Calculated properties

EuGe2-type CaSi2 (space group P-3m1), (11-20) surface, 3.9 Å film by LDA (remark: doubtful: it includes the strain energy of another functional's geometry) -> surface energy 1.0 J/m²
B3P2Sb (space group #119) by LDA -> electron effective mass 0.34 electron masses